C in Fd-3m, Na interstitial at the 90° Shockley partial dislocation, Burgers vector 1/6⟨112⟩, line along ⟨110⟩, glide plane (111), core structure: glide set, with the double-period reconstruction, one defect per 10.1 Å of line by r2SCAN (remark: this method missed its lab check in Si) → binding energy to the dislocation (positive if they attract, Fermi level 0.01 eV above the valence band) 7.17 eV, binding energy to the dislocation (positive if they attract, Fermi level 3.88 eV above the valence band) 9.45 eV
alpha-Ge, nitrogen-oxygen pair (N_Ge–Oᵢ), at the measured lattice, charge 0, spin 1/2, about C1 symmetry, nucleus: Ge with 4 Ge at 2.44 to 2.45 Å, 2.45 Å from the atom with the most spin by HSE06 (remark: rough, as it's sensitive to the k-mesh; the isotropic part lacks core polarization) → isotropic ⁷³Ge hyperfine coupling a -2.82 MHz, axial ⁷³Ge hyperfine coupling b (A∥ = a + 2b) -2.08 MHz
O diffusion along the Σ13 (510)[001] symmetric tilt grain boundary in bcc W by RPBE (remark: the same calculation in r2SCAN missed its lab check) → energy of the substitutional O above the most stable state of O there 1.72 eV, energy of the interstitial O above the most stable state of O there 0.00 eV
amorphous InZnO_x (In/Zn = 1/1), Zn atom (bonded to 4 O at 1.89 to 2.04 Å), defect-free quenched configuration #7 by r2SCAN with semicore states (remark: such values missed their lab check; a learned potential made the glass) → quadrupole coupling C_Q of ⁶⁷Zn 20.1 MHz
cubic Y2O3 in Ia-3, Ti migration by the interstitial mechanism, path: the lowest for long-range travel, charge +2 by r2SCAN (remark: the supercell may bias an open shell's anisotropy; not checked against measurements) → lowest principal value of the saddle's elastic dipole less the ground state's orientation average (positive if it expands the crystal) -5.5 eV, middle principal value of the saddle's elastic dipole less the ground state's orientation average (positive if it expands the crystal) 5.8 eV, highest principal value of the saddle's elastic dipole less the ground state's orientation average (positive if it expands the crystal) 10.2 eV
β-Ga₂O₃, mercury replacing gallium (HgGa), charge 0, spin 1/2, on the Ga site with 6 O at a mean 2.00 Å, about C1 symmetry, nucleus: O with 3 Ga at 1.88 to 2.13 Å and 1 Hg at 2.15 Å, 2.15 Å from the atom with the most spin by HSE06 → principal ¹⁷O hyperfine value (smallest in size) -11.7 MHz, principal ¹⁷O hyperfine value (middle in size) -11.8 MHz, principal ¹⁷O hyperfine value (largest in size) -118 MHz, core-polarization part of the isotropic ¹⁷O hyperfine coupling 30.4 MHz
the reaction Ti(C6H6)2(g) + 2 SiH3N(CH3)2(g) → TiSi2(s) + C6H6(g) + 2 CH3NCH2(g) + 3 C2H2(g) + 4 H2(g) by CCSD(T) with measured sublimation enthalpies and rev-vdW-DF2's formation energy of the solid → reaction enthalpy at 298 K 6.94 eV
hydroxylated monoclinic ZrO₂(-111) surface (4.5 bridging OH/nm²), surface Zr atom (bonded to 7 O, and to O of the adsorbate; 1.2 Å below the adsorbate-free surface's top heavy atom) beside intact adsorbed dicobalt hexacarbonyl tert-butylacetylene, surface coverage 0.75 nm⁻² by r2SCAN ΔSCF on r2SCAN+rVV10 geometries (remark: its lab check passed, but had no case like this; at best metastable, as a reacted form is lower; less sure for a transition metal in a compound) → initial-state part of the Zr 3d5/2 shift (relative to the substrate's own line) 0.49 eV
β-ZrF4(100), reaction Zr* + 4 F* + 4 Htfac(g) → Zr vacancy + Zr(tfac)4(g) + 4 HF(g) (tfac = trifluoroacetylacetonate) at a top Zr atom (originally bonded to 6 F), 1.54 nm² cell by r2SCAN+rVV10 (remark: this method missed its lab check on which materials etch) → overall reaction energy per atom removed 3.17 eV
gas-phase dissociative electron attachment e⁻ + InCl2(hmds) → InCl(hmds)⁻ + Cl, hmds: bis(trimethylsilyl)amido by r2SCAN-D4//ωB97X-D3(BJ) (remark: not checked against measurements) → thermochemical threshold energy at 0 K 0.97 eV
Ge at the coincidence interface of Mo(110) with TiN(001), one solute atom per 0.84 nm², matched at 12:10 surface cells, rotated by 26.2°, TiN strained by -1.9% and -4.1% by PBEsol (remark: the same calculation in r2SCAN missed its lab check; an idealized interface, with no sites tried inside the TiN; the fracture surfaces are metastable) → Rice-Wang change in the work of separation per solute atom (negative if embrittling) (solute on the TiN fracture surface) 2.11 eV
cubic BAs in F-43m, Si on As's site next to a vacancy of B, in its lowest form at each charge by HSE06 (remark: not checked against measurements) → transition level above valence band (0/-1) 0.65 eV, pressure coefficient of the transition level's height above the valence band (0/-1) -10 meV/GPa, pressure coefficient of the transition level's depth below the conduction band (0/-1) 3 meV/GPa